Compound & Case & Theory & Remark & Result \\
\hline
substitutional P on the Al sublattice at the Al$_3$Sc(111)/N-terminated wurtzite AlN(000-1) coincidence interface & substitutional at the Al site under greatest compression, 1.16 nm² per solute, 4:13 supercell matching, rotation 13.9°, in-plane strain in AlN of 3.2% and 3.2% & r²SCAN & not checked against measurements; an idealized interface, with no sites tried inside the AlN & energy of the segregated solute minus that of the solute on a substitutional site in bulk Al$_3$Sc -0.47 eV \\
Ta on the Al sublattice at the Σ5 (310)[001] symmetric tilt GB of Cu3Au-type Al$_3$Sc & solute on the Al site 1.9 Å away from the interface plane, boundary area of 1.06 nm² per solute atom & r²SCAN & not checked against measurements & energy of the segregated solute minus that of the solute on a substitutional site in bulk Al$_3$Sc -0.57 eV \\
Cu substituting for Al at the coincidence interface of Al3Sc(111) with Ru(0001) & one solute atom per 0.87 nm², matched at 3:13 surface cells, rotated by 16.1°, Ru strained by 2.7% and 2.7% & RPBE & not checked against measurements; an idealized interface, with no sites tried inside the Ru & segregation energy at the most stable site, relative to a substitutional site in bulk Al$_3$Sc (negative = favorable segregation) 0.15 eV \\
Cu substituting for Al at the coincidence interface of Al$_3$Sc(111) with Si-terminated 3C-SiC(111) & solute on the most open Al site, one per 1.16 nm², 4:13 cell match, 13.9° rotation, SiC strain 4.1% and 4.1% & r²SCAN & not checked against measurements; an idealized interface, with no sites tried inside the SiC & energy of the segregated solute minus that of the solute on a substitutional site in bulk Al$_3$Sc -0.02 eV \\